Compound & Case & Method & Remark & ¹⁷O QCC (C_Q) [MHz] \\
\hline
underdense amorphous InGaZnO$_4$ of density 4.75 g/cm³ & O atom (bonded to 4 Zn at 1.84 to 2.08 Å), defect-free, melt-quenched sample 3 & r2SCAN with semicore states & such values missed their lab check; a learned potential made the glass & 2.38 \\